compound, space group, functional, result
CaScSn2, Amm2, r2SCAN meta-GGA, average interband ε₂ between 800 and 2500 nm 17
La5YGa6, Cmmm, r2SCAN meta-GGA, CIELAB lightness L* 83; redness (a*) -3; colour coordinate b* -1; C* value in CIELAB color space 3
Rh5Ir4, I4/mmm, r2SCAN meta-GGA, ε′(633 nm) -33; imaginary part of the dielectric constant at a wavelength of 633 nm 39
TlNiMnSe3, P21/m, r2SCAN meta-GGA, product of resistivity and electron mean free path along the least favourable axis 92.6 ×10⁻¹⁶ Ω m²; degree of transport spin polarisation 53 %
K2CuSb, Cmcm, r²SCAN+rVV10, E_form -0.39 eV atom⁻¹
Y5Ge2Sb, I4/mcm, r2SCAN meta-GGA, absolute value of the nuclear quadrupole coupling constant of antimony 19.7 MHz; highest ν_NQR(Sb) 5.91 MHz
C15H20BrNO3, P21, r²SCAN+rVV10 shifted to the HSE06 gap, "E_onset (direct absorption, α = 1/μm) 4.64 eV; calculated onset–gap separation (E_onset − E_gap) 0.03 eV; E_onset (direct absorption, α = 10/μm) 4.77 eV; coefficient of direct absorption for 589 nm light 0.00 per μm; η_max of an ideal 0.5 μm thick solar cell (direct transitions only) 0.0 %"
TaNiAl, Imma, r2SCAN meta-GGA, product of resistivity and electron mean free path along the least favourable axis 18.5 ×10⁻¹⁶ Ω m²; degree of transport spin polarisation 3 %
Cr2MnRu, P4mm, r2SCAN meta-GGA, cell volume per atom 13.4 Å³/atom
LaIr5Si2, Immm, r2SCAN meta-GGA, product of resistivity and electron mean free path along the least favourable axis 13.7 ×10⁻¹⁶ Ω m²
RbMn(CN)3, P21/c, r2SCAN meta-GGA, V_zz at the Rb nucleus -1.40 ×10²¹ V/m²; asymmetry parameter of the electric field gradient at Rb 0.50; absolute value of the nuclear quadrupole coupling constant of rubidium 4.52 MHz; highest ν_NQR(Rb) 2.35 MHz
La4Pd3Te8, P-4m2, r²SCAN+rVV10, average partial charge on lanthanum by Bader partitioning 1.65 e; average partial charge on palladium by Bader partitioning -0.46 e; average partial charge on tellurium by Bader partitioning -0.65 e
Y6IrSi2, P-62m, r2SCAN meta-GGA, average Bader volume of Y 18.4 Å³; average Bader volume of Ir 41.3 Å³; average Bader volume of Si 37.1 Å³
C8H4Cu3IN8, C2/m, r²SCAN + spin-orbit coupling, spin-splitting energy ΔE (VB) 0.00 meV; valence-band spin-splitting strength α_v 0.00 eV Å; spin-orbit-induced spin splitting in the conduction band 0.00 meV; conduction-band spin-splitting constant α 0.00 eV Å
ThAs8O18, C2/c, r2SCAN meta-GGA, conduction-band effective mass 7.50 m_e
SrAg3Au8, R3m, r2SCAN meta-GGA, CIELAB lightness L* 80; redness (a*) 7; colour coordinate b* 5; C* value in CIELAB color space 9
SrCa2Pd, Pnma, r2SCAN meta-GGA, average Bader volume of Sr 27.0 Å³; average Bader volume of Ca 25.4 Å³; average Bader volume of Pd 57.6 Å³
Sc2W2C3, C2/m, r2SCAN meta-GGA, scandium 3d occupation number per atom 1.8; normalized first moment of the occupied Sc 3d projected density of states about E_F -2.83 eV; tungsten 5d occupation number per atom 4.7; normalized first moment of the occupied W 5d projected density of states about E_F -3.62 eV; carbon 2p occupation number per atom 3.3; normalized first moment of the occupied C 2p projected density of states about E_F -4.03 eV
Li4IrCuGe2, P-4m2, r2SCAN meta-GGA, cell volume per atom 13.0 Å³/atom
RbTlBiBr6, P312, r²SCAN+rVV10, net magnetic moment μ 0.00 μB per atom
YGaS3, Ama2, r²SCAN+rVV10 shifted to the HSE06 gap, zero-frequency electronic refractive index 2.27; optical permittivity ε_opt 5.17; refractive index at a wavelength of 589 nm 2.39; long-wavelength Δn 0.104; birefringence Δn at 589 nm 0.125; Abbe number V_d 14
RbAgMgSe2, Cmme, HSE06 hybrid DFT, calculated band-gap energy 2.84 eV
Ca2Ni4GaSi3, P-4m2, r2SCAN meta-GGA, unscreened Drude plasma frequency ħω_p 4.82 eV; smallest principal value of unscreened ħω_p 3.98 eV; lowest plasmon energy 16.09 eV; plasmonic figure of merit −ε′/ε″ at 633 nm 0.46; solar-weighted absorptance of an optically thick sample 34 %; daylight transmittance of a 10 nm film 35 %
YIr2Sn2, P4/nmm, r2SCAN meta-GGA, density of states at the Fermi energy including spin-orbit interaction 0.53 per eV per atom